Simulation summary

WC predicts that ordered Hf0.5Ti0.5SnO4 (C2/m) has a theoretical band-gap energy of 2.02 eV.
SCAN predicts that ordered In0.5Ga0.5P0.5As0.5 (P3m1) has a theoretical band-gap energy of 0.62 eV.
HSE06@PBE gives C1 Sn1 (P63mc) a theoretical band-gap energy of 1.63 eV.
WC gives YLuSbBi (R3m) a theoretical band-gap energy of 0.00 eV.